TM gives a neutral B vacancy in BaBiBO4 (space group P-1) (28-atom cell, from the pure elements) (remark: doubtful: it includes the strain energy of another functional's geometry) a formation energy of 8.83 eV.
DFT (LDA) predicts that PtPd$_2$Al(101) surface (space group I4/mcm) (film thickness 11.1 Å) (remark: doubtful: it includes the strain energy of another functional's geometry) has a surface energy of 2.03 J/m2.
DFT-PBEsol gives a calcium atom occupying a strontium lattice site (8-fold site) in Sr$_3$Mg$_4$La (space group P4/mmm) (1/12 substitution) a substitution energy of -0.01 eV.
DFT-PBEsol gives the (100) surface of Mg2Cd3Te5 (space group Imm2) (6.9 Å film) an electron affinity of 3.59 eV.
r2SCAN+SOC predicts that a palladium atom occupying a magnesium lattice site (site 1 of 2) in Mg$_2$SiO$_4$ (space group P-3m1) (1/8 substitution) has a net spin moment of the cell of 1.991 μB, a largest spin moment on one atom of 1.495 μB and a largest orbital moment on one atom, in size of 0.215 μB.
hybrid DFT (HSE06) gives Nb$_4$AgSnC$_2$(11-20) surface (space group P-6m2) (film thickness 6.3 Å) a work function of 3.69 eV.
DFT (r2SCAN) gives a neutral vacant barium site (11-fold site) in Ba$_2$TiSe$_4$ (space group P2$_1$/m) (calculated in a cell of 28 atoms) a net spin moment of the cell of 1.999 μB and a largest spin moment on one atom of 0.250 μB.
SevenNet-0+D3(BJ) (machine-learned potential) gives an ultrathin sheet of Zr$_3$S$_2$Se$_4$ (space group C2/m) (3L) a cleavage energy of 0.45 J/m2.
r2SCAN-L gives LuScNb$_2$Si$_2$ (space group P4mm) (remark: doubtful: it includes the strain energy of another functional's geometry) an energy of mixing from ScNbSi and LuNbSi in the P4/nmm structure of 2.251 meV/atom.
hybrid DFT (HSE06) predicts that the (001) surface of Pt3Sn4 (space group C2/m) (10.8 Å film) (remark: doubtful: it includes the strain energy of another functional's geometry) has a surface energy of 0.90 J/m2.
DFT (LDA) gives Mg$_2$PtSn(0001) surface (space group P6$_3$/mmc) (film thickness 16.9 Å) a calculated band gap of 0.00 eV.
HISS gives a phosphorus atom occupying a nitrogen lattice site (site 1 of 3) in BaSr$_2$MoN$_4$ (space group Pmn2$_1$) (1/16 substitution) a calculated widest gap near the Fermi level of 3.064 eV and a calculated gap between filled and empty levels of 3.064 eV.